The (100) surface of TiAl3-type Pd$_{3}$V (3.8 Å film) was studied in CHGNet 0.3.0 (machine-learned potential), where its surface energy γ equals 1.04 J/m².
The (11$\bar{2}$0) surface of ZnCdTe$_{2}$ in R3m, rhombohedral (4.5 Å film) was studied in PET-OMAD-S (machine-learned potential), where its surface energy γ equals 0.23 J/m².
The (11$\bar{2}$0) surface of W$_{2}$CSi in P$\bar{6}$m2, hexagonal (10.4 Å film) was studied in PET-MAD-S 1.6 (machine-learned potential), where its surface energy γ equals 3.09 J/m².
Within PET-OMat-S (machine-learned potential), the (001) surface of AlAg in I4$_{1}$/amd, tetragonal (12.5 Å film) is found to have a surface energy γ of 0.93 J/m².
Within PBEsol, the (11$\bar{2}$0) surface of TaGe$_{2}$Sb in R3m, rhombohedral (7.3 Å film) is found to have a surface energy γ of 0.78 J/m².
Within r2SCAN, the (10-10) surface of WTeO6 in R-3 (5.9 Å film) (remark: doubtful: it includes the strain energy of another functional's geometry) is found to have a surface energy γ of 0.88 J/m².
Within r2SCAN+SOC, the (110) surface of zinc-blende BiTl (4.8 Å film) (remark: doubtful: it includes the strain energy of another functional's geometry) is found to have a surface energy γ of 0.22 J/m².
The (110) surface of InScN$_{2}$ in P4/mmm, tetragonal (11.3 Å film) was studied in revPBE (remark: doubtful: it includes the strain energy of another functional's geometry), where its surface energy γ equals 0.60 J/m².
Within PBEsol, the (010) surface of gold(III) oxide (Au$_{2}$O$_{3}$) in Fdd2, orthorhombic (9.6 Å film) is found to have a surface energy γ of 1.32 J/m².
Within rigid-ion Morse (force field), the (100) surface of ZrMgLi$_{2}$O$_{4}$ in I$\bar{4}$m2, tetragonal (6.3 Å film) is found to have a surface energy γ of 1.36 J/m².
The (001) surface of cadmium oxide (CdO) in Fm$\bar{3}$m, cubic (9.4 Å film) was studied in PET-OMAD-S (machine-learned potential), where its surface energy γ equals 0.64 J/m². Measurements on CdO (Fm-3m) find a mean surface energy of 0.5 J/m² (rough surface enthalpy from heat of dissolution of powder, heat of solution calorimetry).
The (110) surface of zircon lutetium orthovanadate (7.4 Å film) was studied in PET-OMat-S (machine-learned potential), where its surface energy γ equals 0.77 J/m².
Within LDA, the (010) surface of alpha-tin monosulfide in Pnma, orthorhombic (4.0 Å film) is found to have a surface energy γ of 0.48 J/m².
The (311) surface of body-centered cubic niobium (5.5 Å film) was studied in EAM (force field), where its surface energy γ equals 2.25 J/m². Experimentally, Nb (Im-3m) has a mean surface energy of 2.1 J/m² (high temperature, near melting point).
Within WC, the (001) surface of rock-salt lead telluride (9.7 Å film) (remark: doubtful: it includes the strain energy of another functional's geometry) is found to have a surface energy γ of 0.28 J/m².
Within r2SCAN, the (101) surface of CuAl2-type NiTa$_{2}$ (7.7 Å film) (remark: doubtful: it includes the strain energy of another functional's geometry) is found to have a surface energy γ of 2.96 J/m².